Computed values

antiperovskite La3AlN (Pm-3m)
functional: r2SCAN+rVV10
N 2p orbital occupancy per atom: 3.9
occupied N 2p band centre relative to E_F: -2.98 eV

SmGa6 (P4/nbm)
functional: r²SCAN
Sm 5d orbital occupancy per atom: 2.3
occupied Sm 5d band centre relative to E_F: -2.56 eV
Ga 4s orbital occupancy per atom: 1.0
occupied Ga 4s band centre relative to E_F: -6.64 eV
Ga 4p orbital occupancy per atom: 2.0
occupied Ga 4p band centre relative to E_F: -3.83 eV